Calculated properties

With r2SCAN meta-GGA, we obtain for the (100) surface of ScAsTe (space group P4/nmm) (9.7 Å film) an average nearest-neighbour interatomic distance of 2.833 Å, a distance between the top and bottom atomic planes of the slab of 8.175 Å and a shortest interatomic distance of 2.673 Å. Calculations on the (11-20) surface of HgIn4As4Se (space group R3m) (4.3 Å film) with r2SCAN meta-GGA yield an average nearest-neighbour interatomic distance of 2.568 Å, a distance between the top and bottom atomic planes of the slab of 3.011 Å and a shortest interatomic distance of 2.500 Å. With r2SCAN meta-GGA, we obtain for a (010) slab of NbMo4 (space group Fmmm) (d_slab = 4.5 Å) an average nearest-neighbour interatomic distance of 2.545 Å, a distance between the top and bottom atomic planes of the slab of 2.453 Å and a shortest interatomic distance of 2.466 Å. With r2SCAN meta-GGA, we obtain for a (100) slab of Zr2Ti2BiSb (space group I4mm) (d_slab = 7.9 Å) an average nearest-neighbour interatomic distance of 2.867 Å, a distance between the top and bottom atomic planes of the slab of 6.886 Å and a shortest interatomic distance of 2.693 Å. With r2SCAN meta-GGA, we obtain for a (11-20) slab of Li2CaAg2P2 (space group R-3m) (d_slab = 10.6 Å) an average nearest-neighbour interatomic distance of 2.561 Å, a distance between the top and bottom atomic planes of the slab of 8.852 Å and a shortest interatomic distance of 2.445 Å. Calculations on a (010) slab of ordered Mg0.5Cd0.5S (space group Pmmn) (d_slab = 13.2 Å) with HSE06 hybrid DFT yield an average nearest-neighbour interatomic distance of 2.604 Å, a distance between the top and bottom atomic planes of the slab of 10.81 Å and a shortest interatomic distance of 2.499 Å. Calculations on the (001) surface of Zr2NiCu (space group P21/m) (5.9 Å film) with r2SCAN meta-GGA yield an average nearest-neighbour interatomic distance of 2.601 Å, a distance between the top and bottom atomic planes of the slab of 4.836 Å and a shortest interatomic distance of 2.576 Å. Calculations on a (100) slab of ordered Rb0.5Li0.5Br (space group Immm) (d_slab = 10.7 Å) with HSE06 hybrid DFT yield an average nearest-neighbour interatomic distance of 2.686 Å, a distance between the top and bottom atomic planes of the slab of 8.630 Å and a shortest interatomic distance of 2.393 Å. Calculations on a (11-20) slab of HoCuPb (space group P63mc) (d_slab = 4.6 Å) with DFT (PBEsol) yield an average nearest-neighbour interatomic distance of 2.737 Å, a distance between the top and bottom atomic planes of the slab of 2.904 Å and a shortest interatomic distance of 2.696 Å. Calculations on the (010) surface of CN (space group Pnnm) (7.9 Å film) with r2SCAN meta-GGA yield an average nearest-neighbour interatomic distance of 1.405 Å, a distance between the top and bottom atomic planes of the slab of 6.092 Å and a shortest interatomic distance of 1.376 Å. Calculations on a (100) slab of YSc2N3 (space group P4/nmm) (d_slab = 9.8 Å) with r2SCAN meta-GGA yield an average nearest-neighbour interatomic distance of 2.175 Å, a distance between the top and bottom atomic planes of the slab of 8.383 Å and a shortest interatomic distance of 2.076 Å. Calculations on the (110) surface of Nb5Mo3 (space group P4/mmm) (11.3 Å film) with r2SCAN meta-GGA yield an average nearest-neighbour interatomic distance of 2.715 Å, a distance between the top and bottom atomic planes of the slab of 9.052 Å and a shortest interatomic distance of 2.688 Å. With r2SCAN meta-GGA, we obtain for a (100) slab of Pt2Cu5Ge (space group Pbam) (d_slab = 5.2 Å) an average nearest-neighbour interatomic distance of 2.472 Å, a distance between the top and bottom atomic planes of the slab of 4.898 Å and a shortest interatomic distance of 2.412 Å. Calculations on a (100) slab of Ta3Mo (space group C2/m) (d_slab = 9.2 Å) with r2SCAN meta-GGA yield an average nearest-neighbour interatomic distance of 2.714 Å, a distance between the top and bottom atomic planes of the slab of 6.740 Å and a shortest interatomic distance of 2.693 Å. With DFT (PBEsol), we obtain for a slab model of the (100) surface of YbCu2Si2 (ca. 8 Å thick, outermost copper exchanged for silver) an average nearest-neighbour interatomic distance of 2.459 Å, a vertical distance between the top and bottom atoms of 6.286 Å and a separation between a replacement atom and the closest atom in the rest of the thin film of 2.400 Å. With DFT (PBEsol), we obtain for a (100) slab of EuZn2Sn2 (space group P4/nmm) (d_slab = 4.5 Å) an average nearest-neighbour interatomic distance of 2.782 Å, a distance between the top and bottom atomic planes of the slab of 2.989 Å and a shortest interatomic distance of 2.659 Å. Calculations on a slab model of the (100) surface of LuZnSn2 (ca. 8 Å thick, outermost lutetium exchanged for yttrium) with DFT (PBEsol) yield an average nearest-neighbour interatomic distance of 2.846 Å, a vertical distance between the top and bottom atoms of 6.747 Å and a separation between a replacement atom and the closest atom in the rest of the thin film of 3.004 Å. With DFT (PBEsol), we obtain for a (110) slab of TiVO4 (space group Pmma) (d_slab = 5.3 Å) an average nearest-neighbour interatomic distance of 1.776 Å, a distance between the top and bottom atomic planes of the slab of 4.497 Å and a shortest interatomic distance of 1.693 Å. With r2SCAN meta-GGA, we obtain for a (001) slab of MgNiO3 (space group Pnma) (d_slab = 4.9 Å) an average nearest-neighbour interatomic distance of 1.853 Å, a distance between the top and bottom atomic planes of the slab of 4.069 Å and a shortest interatomic distance of 1.763 Å. Calculations on the (10-10) surface of ZrPtSi (space group P-62m) (9.5 Å film) with r2SCAN meta-GGA yield an average nearest-neighbour interatomic distance of 2.537 Å, a distance between the top and bottom atomic planes of the slab of 7.953 Å and a shortest interatomic distance of 2.353 Å. Calculations on a (10-11) slab of MgFe6Ge4 (space group R-3m) (d_slab = 8.4 Å) with DFT (PBEsol) yield an average nearest-neighbour interatomic distance of 2.414 Å, a distance between the top and bottom atomic planes of the slab of 8.051 Å and a shortest interatomic distance of 2.289 Å. With r2SCAN meta-GGA, we obtain for the (100) surface of ZrNiCuSi2 (space group I-4m2) (7.4 Å film) an average nearest-neighbour interatomic distance of 2.355 Å, a distance between the top and bottom atomic planes of the slab of 6.021 Å and a shortest interatomic distance of 2.215 Å. Calculations on a slab model of the (0001) surface of MoRu2 (ca. 13 Å thick, outermost ruthenium exchanged for iron) with DFT (PBEsol) yield an average nearest-neighbour interatomic distance of 2.663 Å, a vertical distance between the top and bottom atoms of 10.76 Å and a separation between a replacement atom and the closest atom in the rest of the thin film of 2.668 Å. Calculations on a slab model of the (10-10) surface of Sc3Pt2Ga3 (around 12 Å in thickness, indices relative to the ordered structure's axes, outermost Pt exchanged for Pd) with DFT (PBEsol) yield an average nearest-neighbour interatomic distance of 2.699 Å, a vertical distance between the top and bottom atoms of 10.35 Å and a separation between a replacement atom and the closest atom in the rest of the thin film of 2.684 Å. Calculations on the (010) surface of Y6Au5Sn (space group Cmmm) (15.2 Å film) with r2SCAN meta-GGA yield an average nearest-neighbour interatomic distance of 3.002 Å, a distance between the top and bottom atomic planes of the slab of 12.97 Å and a shortest interatomic distance of 2.945 Å. With rVV10, we obtain for an atomically thin sheet of SbSeCl (space group P21/m) (2L) an average nearest-neighbour interatomic distance of 2.814 Å, a vertical distance between the top and bottom atoms of 9.513 Å and an average layer-to-layer distance of 6.087 Å. Calculations on a (010) slab of Ti3Se (space group Cmcm) (d_slab = 9.4 Å) with r2SCAN meta-GGA yield an average nearest-neighbour interatomic distance of 2.573 Å, a distance between the top and bottom atomic planes of the slab of 8.068 Å and a shortest interatomic distance of 2.532 Å. Calculations on the (100) surface of NbRhNi (space group Amm2) (9.6 Å film) with r2SCAN meta-GGA yield an average nearest-neighbour interatomic distance of 2.563 Å, a distance between the top and bottom atomic planes of the slab of 7.711 Å and a shortest interatomic distance of 2.523 Å. Calculations on a (010) slab of ordered Na0.8Li0.2I (space group Immm) (d_slab = 12.7 Å) with HSE06 hybrid DFT yield an average nearest-neighbour interatomic distance of 3.094 Å, a distance between the top and bottom atomic planes of the slab of 9.891 Å and a shortest interatomic distance of 2.806 Å. Calculations on a slab model of the (001) surface of Ti3SiC (around 12 Å in thickness, indices relative to the ordered structure's axes, outermost Ti exchanged for Ta) with DFT (PBEsol) yield an average nearest-neighbour interatomic distance of 2.179 Å, a vertical distance between the top and bottom atoms of 10.60 Å and a separation between a replacement atom and the closest atom in the rest of the thin film of 2.037 Å. With r2SCAN meta-GGA, we obtain for a (11-20) slab of ordered Hf0.5Zr0.5Pd2In (space group P-6m2) (d_slab = 8.9 Å) an average nearest-neighbour interatomic distance of 2.702 Å, a distance between the top and bottom atomic planes of the slab of 7.193 Å and a shortest interatomic distance of 2.642 Å. Calculations on a (100) slab of MgLaCuGa2 (space group I-4m2) (d_slab = 8.5 Å) with r2SCAN meta-GGA yield an average nearest-neighbour interatomic distance of 2.595 Å, a distance between the top and bottom atomic planes of the slab of 6.312 Å and a shortest interatomic distance of 2.454 Å.